| formula | space group | system | method | remark | result |
|---|---|---|---|---|---|
| thermal-mode ALD Ir on Ir(111) (precursor: IrH(CO)4, co-reactant: H2) | - | doses: 10 Pa for 2 s then 100 Pa for 10 s, with 5 s purges | a mean-field microkinetic model on RPBE//rev-vdW-DF2 (worse than guessing on published processes) | this model missed its lab check; the model has no sink for the precursor's carbon, so any that stays limits growth; unlimited, CVD-like growth from an endless supply of gas | net Ir growth per cycle (100 °C) 4.8 atoms/nm²; net Ir growth per cycle (200 °C) 2100 atoms/nm²; net Ir growth per cycle (300 °C) 120000 atoms/nm²; net Ir growth per cycle (400 °C) 120000 atoms/nm² |
| InGaZnO4 in the amorphous state | - | Zn atom (neighbours O at 1.90, 1.91 and 2.12 Å; H at 1.63 Å; nearest metal Ga at 3.00 Å; 1.63 Å from the defect) at an O vacancy holding two H (charge 0; as two H on metals; the missing O was bonded to 2 Ga and 1 Zn; nearest metals Ga at 1.7 Å, Ga at 1.9 Å, Zn at 2.0 Å, Zn at 3.8 Å and In at 3.9 Å) | r²SCAN ΔSCF | not checked against measurements; a learned potential made the glass | core-level Zn 2p binding-energy shift (relative to its element's mean in the defect-free film) 0.42 eV |
| gaseous Cu(CO) | - | name: carbonylcopper | ωB97M-V//ωB97X-D3(BJ) | a ground state's spin is unsure | Cu 4s share of the extra electron's orbital in the fragmented anion 97 %; root-mean-square radius of the extra electron's orbital in the fragmented anion 2.2 Å |
| quartz (silica) | #154 | fluorine interstitial adjacent to tin incorporated on the silicon sublattice, charge 0, spin 1/2, about C1 symmetry, nucleus: Si with 4 O at 1.60 to 1.62 Å, 3.81 Å from the atom with the most spin | DD-PBE0 on HSE06 geometries | HSE06, which gave the structure, may spread the hole too far; the isotropic part lacks core polarization | isotropic ²⁹Si hyperfine coupling a 0.30 MHz; axial ²⁹Si hyperfine coupling b (A∥ = a + 2b) -0.35 MHz |
| In2O3 in the amorphous state | - | O atom (bonded to 3 In; 3.45 Å from the defect) at an O vacancy (charge +2; the missing O was bonded to 4 In; nearest metals In at 2.5 Å, In at 2.6 Å, In at 2.6 Å, In at 2.8 Å and In at 3.3 Å) | HSE06 on r²SCAN geometries | such values missed their lab check; a learned potential made the glass | quadrupole coupling C_Q of ¹⁷O 3.71 MHz |
| gas-phase dissociative ionization e⁻ + NHMe → CH3 + NH⁺ + 2 e⁻ | - | parent molecule: methylaminyl radical | PBE0-D3(BJ)//ωB97X-D3(BJ) | not checked against measurements; a ground state's spin is unsure | thermochemical threshold energy at 0 K 17.06 eV |
| interstitial H atom close to the interface between Al2O3 and 4H-SiC(0001) | - | 4.9 Å into the amorphous Al2O3 from interface 1, the Si face, (0001), of 4H-SiC against Al2O3, bonded to 1 O at charge +1, bonded to 2 Al at charge -1, Fermi level at the VBM of 4H-SiC, against H2 molecules | HISS | one site in one model; its depth differs with its charge; not checked against measurements | formation energy (charge -1) 3.03 eV |
| unsupported (010) nanosheet comprising 6 cationic layers of m-HfO2 (P21/c) | - | after adsorption of 2 H2O per 26 Å² on each of the two surfaces | r²SCAN+rVV10 | not checked against measurements | mean bond length of O bound to 3 cations (at the surface) 2.10 Å; mean Bader charge of O bound to 3 cations (at the surface) -1.31 e; mean bond length of OH bound to 1 cation (at the surface) 2.10 Å; mean Bader charge of OH bound to 1 cation (at the surface) -0.69 e; mean bond length of OH bound to 2 cations (at the surface) 2.12 Å; mean Bader charge of OH bound to 2 cations (at the surface) -0.67 e |
| H-terminated Si(100)-(2×1), one H per surface dimer atom | - | reaction Si-H* + SiHCl3 → Si-SiHCl2* + HCl, lateral cell area 1.18 nm², under 10 Pa of gas | transition-state theory on r²SCAN+rVV10 | this method missed its lab check on sticking probabilities; with estimated vibrations | log10 of the net rate per site in s⁻¹, ignoring competing reactions (150 °C) -19.3; log10 of the net rate per site in s⁻¹, ignoring competing reactions (250 °C) -15.5; log10 of the net rate per site in s⁻¹, ignoring competing reactions (350 °C) -12.9; log10 of the net rate per site in s⁻¹, ignoring competing reactions (450 °C) -11.0 |
| the gas-phase reaction AlMeCl2 + NH3 → AlCl2(NH2) + CH4 | - | - | ωB97M-V//PBE0-D3(BJ) | not checked against measurements | reaction enthalpy at 298 K -86.4 kJ/mol; Gibbs energy of reaction at 298 K and 1 bar -81 kJ/mol; Gibbs energy of reaction at 500 K and 1 bar -79 kJ/mol; Gibbs energy of reaction at 700 K and 1 bar -76 kJ/mol |
| amorphous Si3N4 surface with 4.3 NH2 nm⁻² and 4.3 NH nm⁻² | - | reaction Ru(tmm)(CO)3 → Ru(tmm)(CO)2* + CO (Ru(tmm)(CO)3 = tricarbonyl(trimethylenemethane)ruthenium) at a full inhibitor layer of butylamine (bound by BuNH2 → C4H11N*; 1.7 per nm²), less one molecule per cell,, lateral cell area 1.16 nm², under 10 Pa of gas | transition-state theory on optB88-vdW//r²SCAN+rVV10 | not checked against measurements; a lower path may exist; an unconfirmed saddle; its edge-sharing tetrahedra may be unusually reactive; one patch of a glass that a learned potential made; other bonds change too; the slab has a lower form; the top may be a constrained point on the way into the layer; with estimated vibrations | Arrhenius activation energy of the reaction from the adsorbed state (250 °C) 1.49 eV; log10 of the rate constant of the reaction from the adsorbed state in s⁻¹ (250 °C) -1.0; log10 of the reverse rate constant in s⁻¹ (250 °C) 5.5; log10 of the reaction probability per collision (250 °C) -11.0 |
| gallium nitride | - | gallium vacancy defect adjacent to boron incorporated on the gallium sublattice, charge -2, spin 1/2, about C1 symmetry, nucleus: Ga with 4 N at 1.93 to 2.00 Å, 2.0 Å from the atom with the most spin | DD-PBE0 on HSE06 geometries | the sign means little, as η is near 1 | quadrupole coupling eQVzz/h of ⁶⁹Ga -16.9 MHz |
| Si/Mo(321) adlayer system with atomic Si | - | surface cell area 1.11 nm² | optB88-vdW//rev-vdW-DF2 | - | mean formation energy per adsorbate (0.9 per nm², against SiH4(g) and H2(g)) -1.64 eV; mean formation energy per adsorbate (2.7 per nm², against SiH4(g) and H2(g)) -1.63 eV; mean formation energy per adsorbate (5.4 per nm², against SiH4(g) and H2(g)) -1.54 eV; mean formation energy per adsorbate (6.3 per nm², against SiH4(g) and H2(g)) -1.40 eV; mean formation energy per adsorbate (8.1 per nm², against SiH4(g) and H2(g)) -1.24 eV; mean formation energy per adsorbate (10.8 per nm², against SiH4(g) and H2(g)) -1.07 eV |
| the gas-phase dissociative ionization e⁻ + ZrCpF → ZrF + Cp⁺ + 2 e⁻ | - | - | B2GP-PLYP-D3(BJ)//ωB97X-D3(BJ) | not checked against measurements; a ground state's spin is unsure; spin-contaminated | thermochemical threshold energy at 0 K 13.01 eV |
| RhAl(001)/BaTiO3(001)/RhAl(001) capacitor (P4mm film, Rh-terminated electrodes) under short-circuit boundary conditions | - | 17-cation-layer film, BaO termination, CsCl-structured RhAl strained to the film lattice, abrupt monodomain model, polarization pointing from the first layer to the last | r²SCAN+rVV10 | not checked against measurements; the electrode is strained by up to 5.7% | density of states at the Fermi level in cation plane 7 5.3e-07 per eV per cation; density of states at the Fermi level in cation plane 8 4.5e-06 per eV per cation; density of states at the Fermi level in cation plane 9 4.2e-08 per eV per cation; density of states at the Fermi level in cation plane 10 4.8e-06 per eV per cation; density of states at the Fermi level in cation plane 11 1.4e-07 per eV per cation; density of states at the Fermi level in cation plane 12 8.8e-05 per eV per cation |
| gallium zinc oxide (amorphous, 5 Ga per 1 Zn) | - | O atom (bonded to 4 Ga; 3.70 Å from the defect) at interstitial H (charge -1; as H on metal; nearest metals Ga at 1.5 Å, Ga at 1.8 Å, Ga at 3.0 Å, Ga at 3.1 Å and Ga at 3.2 Å) | DFT-r2SCAN | not checked against measurements; a learned potential made the glass; usually not the lowest form at this charge; without the cell's charged background, about 0.2 eV higher per unit of positive charge; with the core hole its sign may differ | initial-state O 1s binding-energy shift (relative to its element's mean in the defect-free film) -0.47 eV; initial-state O 1s binding-energy shift (relative to the same atom without the defect) -0.35 eV |
| amorphous Al2O3 surface with an OH density of 7.2 nm⁻² | - | MoCl5 adsorbed on a full inhibitor layer of (dimethylamino)trimethylsilane (bound by SiMe3(NMe2) + H* → SiC3H9* + C2H7N; 2.7 per nm²), 1.11 nm² supercell | r²SCAN+rVV10 | not checked against measurements; one patch of a glass that a learned potential made; the slab has a lower form | molecular adsorption energy (negative if bound) -0.68 eV |
| 4H-SiC(0001), with one H on each top Si atom, after adsorbing 24.4 O per nm² | - | 0.98 nm² surface cell | r²SCAN+rVV10 | a rebuilt layer, which a real surface needn't reach; on the hexagonally stacked one of this polytype's two terraces | mean Bader charge before the modification (lifted surface Si bonded to 3 O of the added atoms) 2.87 e; mean Bader charge after the modification (lifted surface Si bonded to 3 O of the added atoms) 3.25 e |
| hcp Ru asymmetric 70° GB (10 -6 -4 1)/(8 -6 -2 -9) with interstitial H | - | site no. 14 of 112 in order of increasing energy from a machine-learning potential, 0.99 solutes per nm² | DFT-r2SCAN | not checked against measurements | segregation energy from its most stable site in bulk Ru (negative if bound) -0.27 eV |
| gas-phase reaction TiF4 → TiF3 + F | - | - | a collision-limit estimate on ωB97M-V//PBE0-D3(BJ) with Lindemann falloff | not checked against measurements | log10 of an upper bound on the rate constant in s⁻¹ (300 °C, in 100 Pa of N2) -32.2 |
| Ge(111), with one Cl on each top Ge atom | - | etch step (*Ge)GeCl3 + HCl(g) → *GeH + GeCl4(g) (HCl breaking the last Ge-Ge back bond; once the site has reacted with 2 HCl), 1.25 nm² cell | HSE06-D3(BJ)//r²SCAN+rVV10 with a ωB97M-V cluster correction | not checked against measurements; includes the strain of a crowded layer; other bonds change too | reaction energy (from the separated reactants to the separated products) -1.41 eV; reaction energy (from the separated reactants to the adsorbed products, before desorption) -1.96 eV; desorption energy of the gaseous product 0.56 eV |
| clean Pt(111) | - | one impact of a neutral 6.8 eV Xe atom, projectile launched 45° from the normal, aimed to miss one top-layer platinum atom by 1.37 Å and another by 0.74 Å, 0 K substrate, taken when the projectile feels the strongest force | DFT-r2SCAN | not checked against measurements; one trajectory, not a mean | potential energy (relative to the slab at rest and the projectile far away) 2.63 eV |
| polar orthorhombic HfO2 (space group Pca2_1) with 3.12% of the cations replaced by Sc and 3.12% by Ta | - | zero stress, one Hf30ScTaO64 SQS supercell, coherent switching, oxygen moving across the cation planes, Pbcm pathway | r²SCAN+rVV10 | this method missed its lab check; real films switch at far lower fields | intrinsic coercive field from the path's steepest slope (forward) 17.5 MV/cm; intrinsic coercive field from the path's steepest slope (backward) 17.5 MV/cm |
| CHCCH(a) → CHC(a) + CH(a) on the copper (111) surface | - | - | RPBE//rev-vdW-DF2 | not checked against measurements | reaction energy (each species adsorbed separately) 1.11 eV |